DFT results

Task: estimate the AM05 result for a tin-for-indium substitution (site 2 of 3) in In5Pt in Fmmm (1 in 20).
Answer: density of states within about 0.4 eV of the Fermi energy 0.281 states/eV per atom